Calculated properties

[HSE06 at r2SCAN's lattice] w-AlN, complex of a Zr dopant on an Al site and a B dopant on an Al site, C1 geometry, q = +1 (remark: the structure may be metastable in r2SCAN; the defect has a further local mode, which wasn't calculated): ⟨d(B–N)⟩ over 3 N neighbors of the defect B = 1.651 Å